DFT results

Calculations on the (010) facet of orthorhombic LiMg2Hf2TaN6 (Fddd) with r²SCAN yield a surface energy per unit area of 1.39 J/m2.
Calculations on the (111) facet of cubic arsenic trisulfide (Fd-3m) with r2SCAN+rVV10 yield a surface energy per unit area of 0.07 J/m2.
With r2SCAN+rVV10, we obtain for the (111) surface of FeSb8(BF4)7F36 (Cm) a surface energy per unit area of 0.16 J/m2.
With r²SCAN, we obtain for the (112) facet of orthorhombic TaMnAl (Cmcm) a surface energy per unit area of 2.52 J/m2.